Simulation summary

W(110), with half a layer of O in threefold hollows (2×1), etch step HF(g) → F (on 1 W) + H (on 1 O) (HF splitting its H-F bond, starting over W and O), periodic surface cell, 1.13 nm² in area
functional: r2SCAN+rVV10
TS Bader partial charge on the reacting W atom: 0.40 e
TS Bader partial charge on the reacting O atom: -1.22 e
TS Bader partial charge on the reacting F atom: -0.73 e
TS Bader partial charge on the reacting H atom: 0.69 e